ZrRhAl2 (No. 123), substitutional Sn on the Al site (Sn_Al), 1-in-16 replacement by OFR2 (remark: doubtful: it includes the strain energy of another functional's geometry) -> substitution energy 0.8 eV
Sr2HfSnO6 (No. 14), substitutional Nb on the Hf site (Nb_Hf), 1-in-4 replacement by r2SCAN+rVV10 -> net spin moment of the cell 1 μB, largest spin moment on one atom 0.539 μB
ZrCoSi3 (No. 65) by SevenNet-0 (machine-learned potential) (remark: without LO-TO splitting) -> highest zone-center phonon frequency 486 cm⁻¹
PdNiCu2 (No. 166), (11-20) slab, slab thickness = 6.5 Å by HSE06 (remark: doubtful: it includes the strain energy of another functional's geometry) -> surface energy 1.4 J/m²